Computed values

compound, symmetry, method, modulus of rigidity (G) [GPa], Young's modulus E [GPa]
LiMg4RhF12, P21, r²SCAN, 39, 99
(S12)(CO2), R-3m, r²SCAN+rVV10, 5, 13
ZnAl4, #166, r²SCAN, 34, 91
Hf8CuAu3, #123, r²SCAN, 63, 165
Rh2Ge3Te3, #9, r²SCAN+rVV10, 43, 112
MgSeO3 (magnesium selenite), #15, r²SCAN, 31, 77
CuAu-ordered copper aluminium disulphide, -, r²SCAN, 38, 99
Sr3Zr2O5S2, #36, r²SCAN, 63, 155